Simulation summary

Task: estimate the DFT (PBE) result for Ta2WOs (P42/mmc, tetragonal).
Answer: total magnetic moment per atom 0.00 μB per atom

Q: What does r2SCAN+rVV10 give for KTa2Se6 (Immm)?
A: The total magnetic moment per atom is 0.00 μB per atom.

Task: estimate the DFT (PBE) result for CsGaCl4 (Ccce, orthorhombic).
Answer: total magnetic moment per atom 0.00 μB per atom

Task: estimate the DFT (PBE) result for CeCo11Os (Imm2, orthorhombic).
Answer: total magnetic moment per atom 1.29 μB per atom

Q: What does r2SCAN+U give for FeThBr6 (C2/c, monoclinic) (remark: the magnetic order is undecided)?
A: The total magnetic moment per atom is 0.00 μB per atom.

Q: What does DFT (PBE) give for ReNi4Ir3 (P-4m2, tetragonal)?
A: The total magnetic moment per atom is 0.00 μB per atom.

Q: What does r2SCAN meta-GGA give for LuScCo4Al2 (P4/mmm)?
A: The total magnetic moment per atom is 0.00 μB per atom.

Task: estimate the DFT (PBE) result for Li2CaHfF8 (I-4, tetragonal).
Answer: total magnetic moment per atom 0.00 μB per atom

Q: What does r2SCAN meta-GGA give for Zr4Ti3Cu6 (R-3m)?
A: The total magnetic moment per atom is 0.00 μB per atom.

Q: What does r2SCAN meta-GGA give for Li2SrCa2O4 (R3m)?
A: The total magnetic moment per atom is 0.00 μB per atom.

Q: What does r2SCAN+rVV10 give for BaMg2Te3 (Cmcm, orthorhombic)?
A: The total magnetic moment per atom is 0.00 μB per atom.

Q: What does r2SCAN+rVV10 give for LiNdSe2 (R-3m) (remark: 4f moments left out)?
A: The total magnetic moment per atom is 0.00 μB per atom.

Q: What does r2SCAN meta-GGA give for antifluorite Be2B?
A: The total magnetic moment per atom is 0.00 μB per atom.

Q: What does DFT (PBE) give for Ba2LuWO6 (Fm-3m, cubic)?
A: The total magnetic moment per atom is 0.00 μB per atom.

Task: estimate the DFT (PBE) result for LiBH4 (P42/nmc, tetragonal).
Answer: total magnetic moment per atom 0.00 μB per atom

Q: What does r2SCAN+rVV10 give for CaSi5P5F2 (P-3m1, trigonal)?
A: The total magnetic moment per atom is 0.00 μB per atom.